{"formula": "Li3Au3H4F2", "sg": "Cm", "xc": "DFT (LDA)", "cell volume per atom [Å^3/atom]": 10.6}